First-principles data

harmonic transition-state theory on optB88-vdW//rev-vdW-DF2 predicts that the reaction Rh(CH2CHCH2)(CO)2* → Rh(CH2CHCH)(CO)2* + H* on Si-terminated MnP-type RhSi(011) (axes b < a < c) precovered with 3.8 CH2CHCH2 per nm² (A = 1.58 nm²) (remark: the same calculation in rev-vdW-DF2 missed its lab check on clean surfaces' barriers; the layer has a lower arrangement that the search missed; the barrier may be far too high, as the path may not begin at the reactant's lowest pose; the barrier may be too low, as DFT didn't follow the whole path; may be too fast, as any rise to the separated fragments isn't counted) has a log10 of the forward rate constant in s⁻¹ (200 °C) of 1.9, a log10 of the forward rate constant in s⁻¹ (300 °C) of 4.1 and a log10 of the forward rate constant in s⁻¹ (400 °C) of 5.7. r2SCAN+rVV10//rev-vdW-DF2 predicts that adsorbed AlH(CH₃) on IrAl(110) (mixed Al/Ir termination, Cl precoverage 7.8 nm⁻²) (A = 1.02 nm²) (remark: the same calculation in rev-vdW-DF2 missed its lab check on clean surfaces; the layer rearranges into a higher form than its reference, and a lower one may exist; a bond is so stretched that an adsorbate may be little more than its pieces) has a change in adsorption energy from the clean surface (positive if weaker) of 0.24 eV. PBEsol ΔSCF on r2SCAN+rVV10 geometries gives a surface O atom (bonded to 2 Al, and to Si of the adsorbate; level with the adsorbate-free surface's top heavy atom; one of 2 alike) beside the adsorbed product of the step O-H* + O-SiH3* → (O)2SiH2* + H2 (earlier: SiH3(NiPr2) binds at O-H and loses NiPr2 as HNiPr2) on hydroxylated (0001) surface of α-Al₂O₃ with a bridging OH density of 15.3 nm⁻² (adsorbed at an areal density of 0.73/nm²) (remark: its lab check passed, but had no case like this; the product may have lower forms) a core-level O 1s binding energy (from the vacuum level of the adsorbate-free surface, calibrated to one measured line) of 535.10 eV and a core-level O 1s binding-energy shift (relative to the substrate's own line) of 0.76 eV. binary-encounter-Bethe (BEB) theory on G0W0 levels//ωB97X-D3(BJ) gives gaseous CoCp(CO)2 (name: dicarbonyl(cyclopentadienyl)cobalt) (remark: not checked against measurements) an electron-impact ionization rate coefficient (Maxwellian electrons, kT = 2 eV) of 8e-16 m³/s, an electron-impact ionization rate coefficient (Maxwellian electrons, kT = 3 eV) of 4.9e-15 m³/s, an electron-impact ionization rate coefficient (Maxwellian electrons, kT = 5 eV) of 2.8e-14 m³/s and an electron-impact ionization rate coefficient (Maxwellian electrons, kT = 10 eV) of 1.4e-13 m³/s. r2SCAN+rVV10 gives the band of the rock of CH3 bonded to Si (the highest in wavenumber of 3 such; 3 modes per cell) at the reacting site after the step O-H* + SiMe3(NMe2) → O-SiMe3* + HNMe2 on β-Si₃N₄(0001) with surface densities of 6.0 nm⁻² for OH and 6.0 nm⁻² for NH (simulation cell of 1.5 nm²) (remark: such values missed their lab check in r2SCAN+rVV10; the product may have lower forms) a harmonic wavenumber (intensity-weighted mean) of 861 cm-1 and a harmonic wavenumber with D in place of H of 751 cm-1. LAK on r2SCAN geometries predicts that an O atom (bonded to 4 In; 2.73 Å from the defect) at an O vacancy holding two H (charge 0; as two H on metals; the missing O was bonded to 4 In; nearest metals In at 2.0 Å, In at 2.2 Å, In at 2.3 Å, In at 2.4 Å and In at 3.3 Å) in In₂O₃ with an amorphous structure (remark: such values missed their lab check; a learned potential made the glass) has a quadrupole coupling C_Q of ¹⁷O of 1.30 MHz. ωB97M-V/SMD//B3LYP-D4 gives Si-H bond scission in SiH₃-H by OH⁻ with N(CH₃)₄⁺ in water (with 3 extra water molecules treated explicitly, 1 mol L⁻¹ preassembled etchant, via an associative pathway) (remark: this method missed its lab check; no saddle was found, so a constrained structure stands in for it) an electronic energy of the second transition state relative to the separated reactants (Si-H breaks) of 20.0 kJ/mol. DD-PBE0 on HSE06 geometries gives the complex formed by nitrogen substituting for oxygen and tantalum substituting for hafnium (NO–TaHf) in monoclinic HfO₂ (charge -1, spin 1/2, on the O site with 4 Hf at a mean 2.20 Å, about C1 symmetry, nucleus: Ta with 6 O at 2.05 to 2.24 Å and 1 N at 2.12 Å, part of the defect and with the most spin) (remark: transition-metal guests' couplings missed their lab check; the orbital term is left out, and may be large; the isotropic part lacks core polarization) an axial ¹⁸¹Ta hyperfine coupling b (A∥ = a + 2b) of -66.3 MHz.